First-principles data

Compound	Symmetry	Case	Theory	Remark	Result
gaseous Ru(allyl)Br⁻	-	anion of: (allyl)bromoruthenium	ωB97M-V//ωB97X-D3(BJ)	-	ground state multiplicity M 2
tetragonal IrO2	P42/mnm	Ru_i migration	PBEsol on r2SCAN geometries	not checked against measurements	migration barrier Em (∥ [001]) 0.05 eV; barrier to long-range 3D migration 1.47 eV; E_sol of Ru at the highest saddle point (μ_Ru = E_bulk) 5.05 eV
an adlayer of N(CH3)2 on Si-terminated TaSi2(10-12)	-	1.53 nm² cell	optB88-vdW//rev-vdW-DF2	not checked against measurements	ΔEf per adsorbate at θ = 0.7 nm⁻² (ref. CH4(g), NH3(g), H2(g)) 0.56 eV; ΔEf per adsorbate at θ = 1.3 nm⁻² (ref. CH4(g), NH3(g), H2(g)) 0.59 eV; ΔEf per adsorbate at θ = 2.0 nm⁻² (ref. CH4(g), NH3(g), H2(g)) 0.60 eV; ΔEf per adsorbate at θ = 2.6 nm⁻² (ref. CH4(g), NH3(g), H2(g)) 0.71 eV; ΔEf per adsorbate at θ = 3.9 nm⁻² (ref. CH4(g), NH3(g), H2(g)) 0.86 eV
gas-phase reaction InBr3 + H2S → InBr2(SH) + HBr	-	-	PBE0-D3(BJ)	not checked against measurements	reaction enthalpy ΔHr at T = 298 K 35.5 kJ/mol; ΔrS(298 K, 1 bar) 8 J/(mol K)